First-principles data

Formula, System, Method, Remark, Electric displacement field in the film's middle [μC/cm²]
"metal–ferroelectric–metal stack (P4mm PbZr0.5Ti0.5O3 (001) film, TiN (001) electrodes, short-circuited)", "17 cation planes thick, ending in PbO, ordered alloy, rock-salt TiN strained to fit the film, abrupt single-domain model", r²SCAN+rVV10, "not checked against measurements; the electrode is strained by up to 5.5%; sensitive to spin; a band edge is near the Fermi level in r2SCAN+rVV10, so carriers may spill into the film", 89.6